Calculated properties

compound & symmetry & case & method & result & experiment \\
\hline
Y2Rh3Al & R-3m & - & PET-OMat-S (machine-learned potential) & bulk modulus B 123 GPa & - \\
Cd2PdPtH8 & C2/m & - & DFT (r2SCAN) & theoretical bandgap 0.00 eV & - \\
10H-ZnS & - & (11-20) biaxial strain, ε = -0.75% & hybrid DFT (HSE06) & theoretical direct band gap 3.420 eV & unstrained ZnS (zinc blende, F-43m): band gap 3.68 eV (direct, bulk) \\
RuCo3Al4 & P4/mmm & - & mBEEF & V/N 11.7 Å^3/atom & - \\
MoAl2 & Pmmn & on the lattice of TiAl2 & r2SCAN+rVV10 & electronic DOS in a window of about ±0.2 eV centered on the Fermi energy 0.533 states/eV per atom & - \\
In3P2Sb & Cm & - & DFT (r2SCAN) & average In-site bond length (4 nearest neighbors) 2.655 Å & - \\
Y2GeMoO8 & I-4 & - & hybrid DFT (HSE06) & formation energy -2.74 eV atom⁻¹ & - \\
Sc3Pt2Al & Immm & - & vdW-DF3-opt1 & V/N 18.5 Å^3/atom & - \\